{"compound": "bare W(110)", "system": "reaction Mo(CO)6 → Mo(CO)5* + CO* at a full inhibitor layer of acetylacetone (enol) (bound by Hacac → C5H7O2* + ½ H2; 2.7 per nm²), less one molecule per cell,, 1.48 nm² cell", "method": "r2SCAN+rVV10", "Bader charge of the reacting W atom at the transition state [e]": 0.35, "Bader charge of the reacting Mo atom at the transition state [e]": 1.25, "Bader charge of the reacting C atom at the transition state [e]": 0.16}